| formula | system | method | remark | ΔEr (each adsorbed species calculated separately) [eV] |
|---|---|---|---|---|
| CCO* dissociation to C2* + O* on CHC/Rh(111) with 3.0 CHC species/nm² | simulation cell of 1.01 nm² in the surface plane | RPBE//rev-vdW-DF2 | not checked against measurements | 1.58 |